Computed values

[r²SCAN] ordered CdS0.5Se0.5 [I41/amd, #141], biaxial ε_∥ = +1.5%, (001) plane: strain energy = 3.865 meV per atom, average in-plane normal stress (+ tensile, − compressive) = 1.833 GPa
[MACE-MPA-0 (machine-learned potential)] BSi2As [I-42d, #122], biaxial ε_∥ = -0.5%, (100) plane (remark: without LO-TO splitting): top zone-centre optical mode = 432 cm^-1
[r²SCAN] Al2Tl2OSe3 [P3m1, #156]: calculated energy gap = 0.33 eV
[Hartree-Fock] ZrMo2O8 [Pmn21, #31], uniaxially strained by +2% along [010], zero transverse strain: calculated energy gap = 13.03 eV
[GGA-PBEsol] InAl4SbAs4 [R3m, #160], +1% biaxial strain in (11-20), no Poisson relaxation (remark: without LO-TO splitting): top zone-centre optical mode = 363 cm^-1
[LDA] Ir2Ni [P-3m1], +2% uniaxial strain along [11-20], other dimensions held: DOS near E_F (about ±0.2 eV) = 1.360 states/eV per atom, average Fermi velocity = 3.793 10⁵ m/s, maximum atom-resolved spin moment = 0.000 μ_B
[HSE] InGa3AlSb5 [Imm2]: calculated E_g (direct) = 0.795 eV
[PET-OMat-S (machine-learned potential)] MgCN2 [R-3m]: formation energy = -0.71 eV atom⁻¹; vs experiment: formation enthalpy = -61 kcal/mol (298 K)
[SOGGA11] SrBeSbH [P3m1, #156], +3% [0001] uniaxial strain: strain energy = 3.464 meV per atom, uniaxial stress (tension positive) = 1.884 GPa
[DD-r²SCANH] Ca3BeN2O [P4/mmm, #123]: calculated E_g (direct) = 2.994 eV
[HSE06+BSE] AlBN2 [P-4m2, #115], biaxial ε_∥ = +1.5%, (110) plane: refractive index at 589 nm including excitonic effects = 2.265
[r²SCAN-L] Sr2TeH2 [I4/mmm, #139]: cell volume per atom = 22.4 Å^3/atom
[HSE] CaAu5Zn [I-4m2] (remark: doubtful): DOS near E_F (about ±0.2 eV) = 0.320 states/eV per atom
[LDA] TaSn [I4/mmm]: DOS near E_F (about ±0.2 eV) = 0.748 states/eV per atom, average Fermi velocity = 3.985 10⁵ m/s
[PBE0] Ag2Cu2TiTe4 [I-42m, #121]: incompressibility = 42 GPa
[r²SCAN+SOC] TiVGe [I4/mmm, #139] (remark: doubtful: it includes the strain energy of another functional's geometry): formation energy = -0.64 eV atom⁻¹